DFT results

Formula	Space group	Case	Method	Computed band gap [eV]
ScAlN2	C2/m	+2% uniaxial strain along [100]	B3PW91	2.19